an O vacancy near the interface of orthorhombic Hf0.5Zr0.5O2(100) on amorphous SiO2, 3.0 Å into the orthorhombic Hf0.5Zr0.5O2 from interface 1, at a site bonded to 2 Hf + 2 Zr by TASK (remark: one site in one model; a nearby site is lower; a lower state of another sort isn't counted; the same calculation in HSE06 missed its lab check) → transition level above valence band of orthorhombic Hf0.5Zr0.5O2 (+2/+1) 3.50 eV